Q: What does HSE06 give for AlB3P2Sb2 in Cmm2 (at 3 GPa) (remark: doubtful)?
A: The calculated electronic band gap is 0.34 eV.

Q: What does revM06 give for KLaTl₂I₆ in R3 (remark: doubtful: it relaxed to a cell whose proportions differ from the given one's by over 8%)?
A: The calculated electronic band gap is 5.60 eV.

Q: What does B3LYP give for InAl₂NP₂ in I4̄m2 (+2.25% [100]/[001] shear strain)?
A: The calculated electronic band gap is 1.55 eV.

Q: What does HSE06 give for Ba4Hf3SnO12 in P4/mmm?
A: The calculated electronic band gap is 4.42 eV.

Experimentally, unstrained SnS2 (P-3m1) has a band gap of 2.31 eV.
Q: What does r2SCAN+D3(BJ) give for 2H-SnS2 in P-3m1 (+2.4% uniaxial strain along [11-20])?
A: The calculated electronic band gap is 1.50 eV.

Task: estimate the r2SCANh result for K₂LiGaF₆ in Fm3̄m (lattice parameters set to K₂LiAlF₆ values).
Answer: calculated electronic band gap 8.90 eV

When Mg2GeO4 (spinel, Fd-3m) is measured, the optical gap is 5.1 eV (film, spectroscopic ellipsometry).
Task: estimate the B3PW91 result for Mg₂GeO₄ in Imma.
Answer: calculated electronic band gap 5.18 eV

Q: What does optB88-vdW give for BeAu₂SnS₄ in I4̄ (lattice parameters set to BeAg₂SnS₄ values)?
A: The calculated electronic band gap is 0.00 eV.